compound; space group; theory; result
cubic Laves phase Zn2Hf; -; PBE; spin moment per Hf atom 0.43 μB
C15 Co2Hf; Fd-3m; PBEsol; "spin moment per Hf atom 0.04 μB; spin moment per Co atom 0.28 μB"
MgZn2-type Mn2Hf; -; AM05; "spin moment per Hf atom 0.00 μB; spin moment per Mn atom 0.00 μB"